| crystal | symmetry | case | functional | calculated band gap [eV] |
|---|---|---|---|---|
| Ti2TaNb | P21/m, No. 11 | superlattice with 2/2 periodicity | HISS | 0.0 |
| Mg3Cd3S2Te4 | Cm, No. 8 | - | r2SCAN0 | 2.9 |